Computed values

Formula, System, Functional, KE(defect P)/KE(mode), Kinetic energy fraction of the mode localized on a P atom near the defect, Greater of the fractional contributions to the mode kinetic energy from the 2 Ga neighbours 2.19 Å away from the P of the defect, Kinetic energy fraction of the mode localized on the smaller contributor of the 2 Ga neighbors at 2.19 Å from the defect P, Kinetic energy fraction of the mode localized on a Ga atom near the defect, Mode KE fraction on one Ga (2.20 Å from defect P)
hexagonal GaN, "P substituting for N next to P substituting for N, charge 0, Cs symmetry, local vibrational mode: the highest of 4, mainly a stretch of Ga-P, in a phonon gap", DFT-r2SCAN, 0.56, 0.20, 0.12, 0.03, 0.03, 0.02